DFT results

Formula & Theory & Remark & Result \\
\hline
amorphous Ge27As20Te53 & r²SCAN with HSE06's shift & a learned potential made the glass; this method failed a lab check: Tauc gap, between like materials & calculated Tauc gap 0.594 eV \\
amorphous As$_{15}$Te$_{85}$ & r²SCAN with HSE06's shift & - & calculated Tauc gap 0.757 eV; refractive index at 1550 nm 4.317 \\
amorphous SiCaLaO$_{x}$N$_{y}$ (Si:Ca:La = 65:19:16, O:N = 62:38) & r²SCAN+U with HSE06's shift & a learned potential made the glass & calculated Tauc gap 4.847 eV; refractive index at 633 nm 1.837 \\
amorphous Ge$_{28}$Sn$_{8}$Te$_{64}$ & r²SCAN with HSE06's shift & a learned potential made the glass; this method failed a lab check: Tauc gap, between like materials & calculated Tauc gap 0.285 eV \\